Simulation summary

With r2SCAN, we obtain for Ca2Ni3CuSi4 (P-4m2) a unscreened plasma energy of free electrons of 5.14 eV, a least unscreened plasma energy over polarisations of 3.73 eV, a lowest plasmon of 16.40 eV, a plasmonic quality −ε1/ε2 at 633 nm of 0.55, a sunlight absorbed by an opaque piece of 34 % and a daylight through a 10 nm film of 41 %. Calculations on Ni<sub>8</sub>AlGe<sub>2</sub> (Immm, orthorhombic) with r2SCAN yield a unscreened plasma energy of free electrons of 3.84 eV, a least unscreened plasma energy over polarisations of 3.27 eV, a lowest plasmon of 18.09 eV, a plasmonic quality −ε1/ε2 at 633 nm of 0.65, a sunlight absorbed by an opaque piece of 36 % and a daylight through a 10 nm film of 31 %. Calculations on Sr<sub>3</sub>In<sub>5</sub> (Cmcm, orthorhombic) with r2SCAN yield a unscreened plasma energy of free electrons of 2.54 eV, a least unscreened plasma energy over polarisations of 1.82 eV, a lowest plasmon of 10.93 eV, a sunlight absorbed by an opaque piece of 43 %, a daylight through a 10 nm film of 18 % and a width of hyperbolic range of 0.00 eV. Calculations on Nb6RuZn (I4/mmm) with r2SCAN yield a unscreened plasma energy of free electrons of 4.38 eV, a least unscreened plasma energy over polarisations of 3.07 eV, a lowest plasmon of 11.65 eV, a plasmonic quality −ε1/ε2 at 633 nm of 0.19, a sunlight absorbed by an opaque piece of 34 % and a daylight through a 10 nm film of 13 %. With r2SCAN, we obtain for Ba<sub>2</sub>Ag<sub>7</sub>In (P-4m2, tetragonal) a unscreened plasma energy of free electrons of 4.24 eV, a least unscreened plasma energy over polarisations of 3.61 eV, a lowest plasmon of 7.74 eV, a plasmonic quality −ε1/ε2 at 633 nm of 0.93, a sunlight absorbed by an opaque piece of 30 % and a daylight through a 10 nm film of 36 %. Calculations on Hf<sub>4</sub>AuSb (C2/m, monoclinic) with r2SCAN yield a unscreened plasma energy of free electrons of 3.64 eV, a least unscreened plasma energy over polarisations of 2.71 eV, a lowest plasmon of 16.52 eV, a sunlight absorbed by an opaque piece of 47 %, a daylight through a 10 nm film of 22 % and a width of hyperbolic range of 0.00 eV. Calculations on MgAu<sub>7</sub>Al<sub>2</sub> (I4/mmm, tetragonal) with r2SCAN yield a unscreened plasma energy of free electrons of 7.35 eV, a least unscreened plasma energy over polarisations of 6.90 eV, a plasmonic quality −ε1/ε2 at 633 nm of 1.8, a sunlight absorbed by an opaque piece of 18 %, a daylight through a 10 nm film of 28 % and a width of hyperbolic range of 0.00 eV. With r2SCAN, we obtain for Hf8C5 (R-3m) a unscreened plasma energy of free electrons of 2.41 eV, a lowest plasmon of 20.62 eV, a sunlight absorbed by an opaque piece of 51 %, a daylight through a 10 nm film of 32 %, a width of hyperbolic range of 0.00 eV and a mean interband ε2 from 800 to 2500 nm of 28. Calculations on PaBe<sub>13</sub> (Fm-3c, cubic) with r2SCAN yield a unscreened plasma energy of free electrons of 3.07 eV, a lowest plasmon of 17.84 eV, a sunlight absorbed by an opaque piece of 44 %, a daylight through a 10 nm film of 20 % and a mean interband ε2 from 800 to 2500 nm of 36. Calculations on MgPtIn<sub>4</sub> (Cmcm, orthorhombic) with r2SCAN yield a unscreened plasma energy of free electrons of 4.90 eV, a least unscreened plasma energy over polarisations of 4.04 eV, a lowest plasmon of 12.26 eV, a plasmonic quality −ε1/ε2 at 633 nm of 0.51, a sunlight absorbed by an opaque piece of 27 % and a daylight through a 10 nm film of 14 %. With r2SCAN, we obtain for CuCr<sub>5</sub>S<sub>8</sub> (F-43m, cubic) a unscreened plasma energy of free electrons of 1.25 eV, a lowest plasmon of 21.74 eV, a sunlight absorbed by an opaque piece of 69 %, a daylight through a 10 nm film of 48 % and a mean interband ε2 from 800 to 2500 nm of 6.7. With r2SCAN, we obtain for ThPtGa (P-62m, hexagonal) a unscreened plasma energy of free electrons of 2.85 eV, a least unscreened plasma energy over polarisations of 2.40 eV, a lowest plasmon of 14.87 eV, a sunlight absorbed by an opaque piece of 44 %, a daylight through a 10 nm film of 20 % and a width of hyperbolic range of 0.00 eV.